Formula; Symmetry; Case; Method; Energy relative to the unstrained cell [meV/atom]; Mean in-plane stress, positive in tension [GPa]
Ga5In3N8; Pm; +1.5% (001) biaxial strain, out-of-plane dimension fixed; DFT (PBEsol); 6.490; 5.452